First-principles data

Crystal, Space group, Case, Method, Remark, Ionization potential [eV], measured
Ir2SbAsS2, No. 4, "(001) slab, 17.7 Å thick film", PBE0@PBE, -, 5.78, -
BiSb3Te6, No. 6, "two-dimensional structure, 2 monolayers", DFT-LDA, -, 5.01, -
3C-AlN, -, "(110) slab, 6.2 Å thick film", GGA-PBEsol, -, 5.80, "AlN (P63mc): ionisation energy 9.5 eV (air-exposed epitaxial film, unchanged after sputter and anneal, synchrotron ARUPS)"
Mo3Se5Te, No. 8, "two-dimensional structure, 2 monolayers", rev-vdW-DF2, doubtful, 4.98, -